Calculated properties

Crystal; Symmetry; System; Functional; Mean outward shift of the defect site's first shell of neighbours [Å]; Largest shift of a host atom [Å]
Mo2SSe2Te; P3m1; neutral Se vacancy (site 1 of 2), under +1.6% of biaxial strain in the (0001) plane, 24-atom cell; PBE+D3(BJ); -0.053; 0.065